tetragonal Sr2MgTeO6 by DFT-r2SCAN -> electrons' distance to the next band at their edge 2.66 eV, holes' least distance to the next band, among the states near their edge 0.00 eV, hole mass in the lightest direction 1.15 mₑ, hole mass in the heaviest direction 2.81 mₑ, distance from the holes' edge to the other spin's 0.00 eV, holes' distance to the next band at their edge 0.00 eV
Sr4HfN4 (P-1, No. 2) by DFT-r2SCAN -> electrons' distance to the next band at their edge 0.90 eV, holes' least distance to the next band, among the states near their edge 0.11 eV, hole mass in the lightest direction 1.50 mₑ, hole mass in the heaviest direction 3.22 mₑ, distance from the holes' edge to the other spin's 0.00 eV, holes' distance to the next band at their edge 0.23 eV
Ag2ZnSiO4 (C2221, No. 20) by DFT-r2SCAN -> electrons' distance to the next band at their edge 3.23 eV, holes' least distance to the next band, among the states near their edge 0.00 eV, hole mass in the lightest direction 2.18 mₑ, hole mass in the heaviest direction 7.18 mₑ, distance from the holes' edge to the other spin's 0.00 eV, holes' distance to the next band at their edge 0.02 eV
CdZnInOF5 (Cmm2, No. 35) by r²SCAN+rVV10 -> electrons' distance to the next band at their edge 2.61 eV, holes' least distance to the next band, among the states near their edge 0.36 eV, hole mass in the lightest direction 1.96 mₑ, distance from the holes' edge to the other spin's 0.00 eV, holes' distance to the next band at their edge 0.44 eV